DFT results

Crystal	Symmetry	System	Theory	Result
(210)-oriented Mg$_{2}$PtGa surface	F$\bar{4}$3m	-	r2SCAN meta-GGA	γ$_{surf}$ 0.8 J m-2
LiHTeO$_{4}$	Pc	-	r2SCAN+rVV10	density 4.48 g cm⁻³; decomposition energy (negative if stable) 34 meV atom⁻¹; atomisation energy per atom 3.90 eV/atom
Ta$_{3}$Ni$_{4}$Pt$_{2}$	I4/mmm	neutral missing nickel atom	r2SCAN meta-GGA	net moment change per monovacancy (ΔM$_{vac}$) 0.00 Bohr magnetons
(01$\bar{1}$2)-oriented Cu$_{2}$Ge$_{2}$Te$_{3}$ surface	R$\bar{3}$m	-	r2SCAN meta-GGA	γ$_{surf}$ 0.2 J m-2
YMnFeO$_{4}$	P2/m	-	r2SCAN meta-GGA	incompressibility 152 GPa
Mg$_{2}$Al$_{6}$B$_{2}$C$_{5}$	R$\bar{3}$c	-	r2SCAN meta-GGA	cell volume per atom 11 Å^3/atom
Fe7Ni16B6	I4/mmm	-	r2SCAN meta-GGA	cell volume per atom 10 Å^3/atom
BeWO$_{4}$	F$\bar{4}$3m	-	r2SCAN meta-GGA	cell volume per atom 20 Å^3/atom